Task: estimate the r²SCAN result for a vacancy–S defect pair (V_C–S_C) in 4H-SiC (at the h site of C and the k site of C, spin moment 0 μB in charge state +2 and 1 μB in charge state +1) (remark: such barriers missed their lab check, and real ones can be far lower).
Answer: nonradiative electron capture barrier in the Marcus approximation, charge state +2 before capture 0.29 eV, height of the crossing point above the initial-state minimum in the configuration coordinate diagram, hole capture at q = +1 0.16 eV and Marcus barrier for valence-band hole capture by the +1 charge state 0.07 eV